DFT results

## Cs₂MnAuBr₆ [I4/mmm, No. 139]
r2SCAN+U+rVV10 results
Vzz(Cs): 0.72 ×10²¹ V/m²
η of the EFG at Cs: 0.00
absolute value of the nuclear quadrupole coupling constant of cesium: 0.060 MHz
highest pure quadrupole resonance frequency of cesium: 0.013 MHz
Vzz(Mn): -6.20 ×10²¹ V/m²
η of the EFG at Mn: 0.00